compound; space group; theory; remark; result
La4BiTe2Se; P2/m; r2SCAN+rVV10; -; cell volume per atom 33 A^3/atom
TaVGaC; P63mc; DFT (r2SCAN); -; DOS at the Fermi level 0.45 per eV per atom
Y2NbPt4Ge3; P-4m2; DFT (r2SCAN); -; DOS at the Fermi level 0.57 per eV per atom
K2Al2O(OH)6; Aea2; DFT (r2SCAN); -; E(VB) − E(VB−1) 0.00 eV
CdGaPS; R3m; DFT (r2SCAN); -; "modulus of rigidity 34.3 GPa; modulus of elasticity in tension 88.9 GPa; Poisson ratio 0.30; density 4.52 g/cc; bulk modulus under hydrostatic loading 72.1 GPa; universal anisotropic index 0.71"
Ba4SnSb; I41/amd; DFT (r2SCAN); -; DOS at E_F with SOC 0.35 per eV per atom
Rb2Hg2UI6; C2/m; r2SCAN+rVV10; -; net spin moment 0.0 Bohr magnetons per atom
tetragonal WRu3; I4/mmm; DFT (r2SCAN); -; "DOS at E_F with SOC 0.81 per eV per atom; E_coh with spin-orbit coupling 6.44 eV/atom"
rhombohedral ordered YAs0.5P0.5; R-3m; DFT (r2SCAN); -; "mean Bader charge on yttrium atoms 1.85 e; mean Bader charge on arsenic atoms -1.81 e; mean Bader charge on phosphorus atoms -1.89 e"
La2CoPtC; P4/mmm; DFT (r2SCAN); -; "elastic stiffness constant C11 177 GPa; elastic stiffness constant C12 72.5 GPa; elastic stiffness constant C13 36.2 GPa; elastic stiffness constant C33 270 GPa; elastic stiffness constant C44 17.2 GPa; elastic stiffness constant C66 38.5 GPa"
cubic Tm2MgSe4; Fd-3m; r2SCAN+rVV10; -; "Pugh ratio (K/G) 2.77; speed of longitudinal sound waves 3.88 km/s; S-wave velocity V_S 1.92 km/s; Debye-averaged speed of sound 2.15 km/s; T_D 214 K; κ_min 0.48 W/mK"
La4GaSbN; Cmcm; r2SCAN+rVV10; -; "ε″ (interband, 0.5 eV) 37; ε″ (interband, 0.75 eV) 31; ε″ (interband, 1 eV) 22; ε″ (interband, 1.25 eV) 19; ε″ (interband, 1.5 eV) 15; ε″ (interband, 2 eV) 12"
cubic CaYZnAl; F-43m; DFT (r2SCAN); -; "σ_abs/V for a small spherical nanoparticle in water at λ = 400–700 nm 15 μm²/μm³; σ_abs/V for a small spherical nanoparticle in water at λ = 700–1350 nm 8.5 μm²/μm³"
tetragonal Ti2NbZn; P4/mmm; DFT (r2SCAN); -; average imaginary part of the interband relative permittivity (800–2500 nm) 41
hexagonal Pt2PTe2; P63/mmc; r2SCAN+rVV10; -; "average Bader volume of P 16.4 Å³; average Bader volume of Pt 19.1 Å³; average Bader volume of Te 26.0 Å³"
orthorhombic Y2MgCu2; Immm; DFT (r2SCAN); -; resistivity × MFP, worst axis 24.5 ×10⁻¹⁶ Ω m²
tetragonal ordered Mg0.4Cd0.2Zn0.4S; I-4m2; GW (G0W0 from r2SCAN); -; calculated E_gap 3.9 eV
orthorhombic SrAl4Te7; Pmn21; r2SCAN+rVV10; -; "modulus of rigidity 8.8 GPa; modulus of elasticity in tension 22.7 GPa; Poisson ratio 0.29; density 4.43 g/cc; bulk modulus under hydrostatic loading 18.0 GPa; universal anisotropic index 2.0"
orthorhombic Rb2NiVS4; Fddd; r2SCAN+rVV10; -; "V–S nearest-neighbor distance 2.17 Å; Ni–S nearest-neighbor distance 2.23 Å; Rb–S nearest-neighbor distance 3.38 Å"
orthorhombic MnAl2; Cmcm; DFT (r2SCAN); -; "ε″ (interband, 3 eV) 18; ε″ (interband, 5 eV) 13"
orthorhombic aluminum monoxycarbide; Pna21; hybrid DFT (HSE06); -; calculated E_gap 3.9 eV
monoclinic AgCrHfS4; P2/m; DFT (r2SCAN); -; Cr spin moment magnitude (with SOC) 2.76 μ_B
monoclinic K2LiTmCl6; P21/c; r2SCAN+rVV10; 4f levels left out; "hull distance 6 meV atom⁻¹; density 3.07 g/cc"
rhombohedral ordered PdGa0.25Al0.75; R3; DFT (r2SCAN); -; bulk modulus K 163 GPa
triclinic C30H38N6O4; P-1; r2SCAN+rVV10; -; "per-atom electron population of the occupied N(2p) states 3.4; occupied N 2p band centre relative to the VBM -4.68 eV"
YCu3Au2; P6/mmm; DFT (r2SCAN); -; bulk modulus K 129 GPa
hexagonal YSc2Zn6; P6/mmm; DFT (r2SCAN); -; "σ_abs/V for a small spherical nanoparticle in water at λ = 400–700 nm 25 μm²/μm³; σ_abs/V for a small spherical nanoparticle in water at λ = 700–1350 nm 6.4 μm²/μm³"
monoclinic LiCaNp2O8; C2/m; hybrid DFT (HSE06); -; calculated minimum vertical gap between the valence and conduction bands 2.35 eV
Cu2CdSiTe2S2; Fmm2; r2SCAN shifted to the HSE06 gap; -; "RI (long-wavelength limit) 2.84; ε_inf 8.07; real part of the complex refractive index at 589 nm 3.11; birefringence Δn at long wavelengths 0.166; 589 nm birefringence 0.223; direct absorption onset at α = 1 μm⁻¹ 1.49 eV"
monoclinic Mg18Al11; Cm; DFT (r2SCAN); -; "modulus of rigidity 25.9 GPa; modulus of elasticity in tension 66.7 GPa; Poisson ratio 0.29; density 2.11 g/cc; bulk modulus under hydrostatic loading 52.7 GPa; universal anisotropic index 0.49"
orthorhombic ordered ZnTe0.8S0.2; Imm2; r2SCAN+rVV10; -; "Pugh ratio (K/G) 2.09; speed of longitudinal sound waves 4.08 km/s; S-wave velocity V_S 2.20 km/s; Debye-averaged speed of sound 2.46 km/s; T_D 247 K; κ_min 0.54 W/mK"
monoclinic C10H10O2S2; C2/c; r2SCAN+rVV10; -; "elastic stiffness constant C11 54.0 GPa; elastic stiffness constant C12 4.8 GPa; elastic stiffness constant C13 7.5 GPa; elastic stiffness constant C22 14.1 GPa; elastic stiffness constant C23 9.8 GPa; elastic stiffness constant C33 17.7 GPa"